tetragonal scheelite BiVO4, vanadium interstitial by HSE06 → transition level (+5/+4) above Ev 1.17 eV, transition level (+5/+4) below Ec 2.12 eV, transition level (+4/+3) above Ev 1.25 eV, transition level (+4/+3) below Ec 2.04 eV, triple donor level (+3/+2) above Ev 1.91 eV, triple donor level (+3/+2) below Ec 1.38 eV
Zn2SeS in #115, fluorine substitutional on sulfur by HSE06 → transition level (+1/-1) above Ev 2.22 eV, transition level (+1/-1) below Ec 0.54 eV
alpha-Al2O3 in R-3c, Hf on Al's site next to La on Al's site by r²SCAN (remark: some electrons of Hf_Al–La_Al(-2) may be the host's own; the host may rearrange around Hf_Al–La_Al(-2)) → double acceptor level (-1/-2) above Ev 7.13 eV
orthorhombic-I HfO2, oxygen interstitial by DD-RSH-CAM (remark: further charges may be stable) → transition level (+2/0) above Ev 1.68 eV, transition level (+2/0) below Ec 5.32 eV, transition level (0/-2) above Ev 3.30 eV, transition level (0/-2) below Ec 3.70 eV
Cu2InAlS4 in #82, antisite indium on the copper sublattice, site 2c at 0 0.5 0.25 by HSE06 (remark: further charges may be stable) → transition level (+2/0) above Ev 1.35 eV, transition level (+2/0) below Ec 0.71 eV
In4As3P in Pmm2, Mg on In's site, site 1b at 0 0.5 0.02 by DD-RSH-CAM → acceptor level (0/-1) above Ev 0.02 eV, acceptor level (0/-1) below Ec 0.68 eV
Zn4Se3S in #160, lithium substitutional on zinc, site 3a at 0 0 0.74 by DD-RSH-CAM (remark: further charges may be stable) → transition level (+1/-1) above Ev 0.17 eV, transition level (+1/-1) below Ec 2.93 eV
HfZrO4 in #7, titanium substitutional on hafnium neighboring a hydrogen interstitial defect, an ordered alloy by PBE0 → double donor level (+2/+1) above Ev 0.91 eV, donor level (+1/0) above Ev 3.73 eV, transition level (0/-2) above Ev 4.64 eV, triple acceptor level (-2/-3) above Ev 5.51 eV
Cu2HgSnSeS3 in #8, lithium substitutional on mercury by HSE06 → acceptor level (0/-1) above Ev 0.05 eV, acceptor level (0/-1) below Ec 0.57 eV
Li4InAsO6 in #5, oxygen-site vacancy, site 4c at 0.22 0.15 0.28 by HSE06 (remark: further charges may be stable) → transition level (+2/0) above Ev 2.71 eV, transition level (+2/0) below Ec 2.18 eV, transition level (0/-2) above Ev 4.37 eV, transition level (0/-2) below Ec 0.52 eV
molybdenite (MoS2) in #194, iodine substitutional on sulfur by HSE06 → donor level (+1/0) above Ev 0.99 eV, donor level (+1/0) below Ec 0.46 eV, acceptor level (0/-1) above Ev 1.44 eV, acceptor level (0/-1) below Ec 0.01 eV
4H-SiC, fluorine substitutional on carbon neighboring a magnesium substitutional on silicon by r²SCAN → transition level (+1/-1) above Ev 1.49 eV
alpha-quartz SiO2 in P3221, N on O's site next to Zr on Si's site by PBE0 → double donor level (+2/+1) above Ev 1.94 eV, donor level (+1/0) above Ev 2.16 eV, acceptor level (0/-1) above Ev 3.97 eV
chalcopyrite InGaP2 in #122, phosphorus-site vacancy by DD-RSH-CAM (remark: further charges may be stable) → transition level (+3/+1) above Ev 0.05 eV, transition level (+3/+1) below Ec 1.98 eV, transition level (+1/-1) above Ev 1.41 eV, transition level (+1/-1) below Ec 0.62 eV, double acceptor level (-1/-2) above Ev 1.93 eV, double acceptor level (-1/-2) below Ec 0.11 eV
MgSe2O5 in #60, carbon substitutional on oxygen, site 4c at 0 0.43 0.25 by r²SCAN with HSE06 band edges (remark: further charges may be stable) → double donor level (+2/+1) above Ev 1.24 eV, double donor level (+2/+1) below Ec 3.15 eV, donor level (+1/0) above Ev 2.27 eV, donor level (+1/0) below Ec 2.12 eV, transition level (0/-2) above Ev 2.53 eV, transition level (0/-2) below Ec 1.87 eV
orthorhombic Zr3N4, phosphorus substitutional on nitrogen, site 4c at 0.36 0.25 0.48 by HSE06 → transition level (+2/0) above Ev 0.44 eV, transition level (+2/0) below Ec 1.54 eV
BiIn3S4 in #9, antisite bismuth on the indium sublattice, site 4a at 0.03 0.39 0.78 by HSE06 (remark: further charges may be stable; From another starting structure this defect rearranged the whole cell, so a lower form exists, its energies are upper limits, and its levels may be wrong) → transition level (+2/0) above Ev 0.82 eV, transition level (+2/0) below Ec 0.39 eV
ZnInGaO4 in #160, lithium substitutional on zinc by DD-RSH-CAM → triple donor level (+3/+2) above Ev 0.65 eV, triple donor level (+3/+2) below Ec 3.82 eV, acceptor level (0/-1) above Ev 1.95 eV, acceptor level (0/-1) below Ec 2.52 eV
In7GaP8 in #216, hydrogen interstitial defect by r²SCAN+rVV10 with HSE06 band edges → transition level (+1/-1) above Ev 1.18 eV, transition level (+1/-1) below Ec 0.23 eV
MgO in Fm-3m, F on O's site next to Ti on Mg's site by PBE0 → triple donor level (+3/+2) above Ev 2.93 eV, double donor level (+2/+1) above Ev 4.63 eV, donor level (+1/0) above Ev 6.62 eV
BiSiTe3 in #162, iodine substitutional on tellurium by HSE06 → transition level (+1/-1) above Ev 0.96 eV, transition level (+1/-1) below Ec 0.21 eV
Bi2TeS2 in R3m, Te on Bi's site, site 3a at 0 0 0 by DD-RSH-CAM → donor level (+1/0) above Ev 1.08 eV, donor level (+1/0) below Ec 0.00 eV
double perovskite Ba2InNbO6, antisite indium on the barium sublattice by HSE06 → transition level (+1/-1) above Ev 2.49 eV, transition level (+1/-1) below Ec 2.63 eV
LaCuTeS in #14, nitrogen substitutional on sulfur by DD-RSH-CAM → acceptor level (0/-1) above Ev 0.01 eV, acceptor level (0/-1) below Ec 1.08 eV